aluminum nitride, Ga_Al–V_Al pair, total spin moment of 2 μB in the -1 charge state and 1 μB in the -2 charge state by HISS (remark: such values missed their lab check) => lattice relaxation energy in charge state -1, starting from the relaxed structure of charge state -2 0.87 eV, S (q = -1, from the q = -2 geometry) 13, effective phonon energy ħΩ in charge state -1, along the -1/-2 configuration coordinate 59 meV, lattice relaxation energy in charge state -2, starting from the relaxed structure of charge state -1 0.90 eV, S (q = -2, from the q = -1 geometry) 13, effective phonon energy ħΩ in charge state -2, along the -1/-2 configuration coordinate 63 meV
gallium(III) arsenide, C_As–V_As pair, total spin moment of 1 μB in the +1 charge state and 0 μB in the 0 charge state by DD-r2SCAN (remark: one charge is never the lowest (negative U); from an extrapolated curve; such values missed their lab check) => lattice relaxation energy in charge state +1, starting from the relaxed structure of charge state 0 0.72 eV
4H-silicon carbide, S_C–N_i pair, h configuration on the C sublattice, M(q = +1) = 0 μ_B, M(q = 0) = 1 μ_B, with the q = 0 state metastable by HISS (remark: one charge is never the lowest (negative U); such values missed their lab check) => lattice relaxation energy in charge state +1, starting from the relaxed structure of charge state 0 0.76 eV, S (q = +1, from the q = 0 geometry) 12, effective phonon energy ħΩ in charge state +1, along the +1/0 configuration coordinate 58 meV, effective phonon energy ħΩ in charge state 0, along the +1/0 configuration coordinate 49 meV, free-to-bound emission linewidth at 0 K (hole capture in charge state 0) 0.54 eV
sapphire (aluminum oxide), Te_O, N↑ − N↓ equivalent to 1 μB at q = +5 and 0 μB at q = +4, higher-lying local minimum at q = +4 by HISS (remark: it has rearranged away from the named sites; an unsure charge correction; such values missed their lab check) => lattice relaxation energy in charge state +5, starting from the relaxed structure of charge state +4 1.40 eV, S (q = +5, from the q = +4 geometry) 32, effective phonon energy ħΩ in charge state +5, along the +5/+4 configuration coordinate 36 meV, lattice relaxation energy in charge state +4, starting from the relaxed structure of charge state +5 1.37 eV, S (q = +4, from the q = +5 geometry) 27, effective phonon energy ħΩ in charge state +4, along the +5/+4 configuration coordinate 41 meV